Simulation summary

1. zinc-blende GaAs [F-43m], As on Ga's site next to Sn on Ga's site, charge 0, spin 1/2, about Cs symmetry, nucleus: As with 3 As at 2.51 Å, part of the defect and with the most spin: r2SCAN on HSE06 geometries (remark: the isotropic part lacks core polarization; in a test radical the isotropic part was over 25% off the all-electron value) isotropic ⁷⁵As hyperfine coupling a 1014 MHz, axial ⁷⁵As hyperfine coupling b (A∥ = a + 2b) 133 MHz